Calculated properties

Re$_2$MoS$_4$SeTe (space group Cm, #8) by r2SCAN+D3(BJ) -> energy of mixing from Mo3S4SeTe and Re3S4SeTe in the Cm structure -33.40 meV/atom